With r2SCAN on HSE06 geometries, we obtain for the O–P complex (O_N–P_Si) in beta-silicon nitride (charge -1, spin 1/2, on the N site with 3 Si at a mean 1.73 Å, about C1 symmetry, nucleus: N with 3 Si at 1.72 to 1.74 Å, 3.03 Å from the atom with the most spin) (remark: this charge is never the stable one) a ¹⁴N quadrupole coupling constant e²qQ/h of -2.42 MHz and a site spin magnetisation (Voronoi-cell integration) of 0.044 electrons.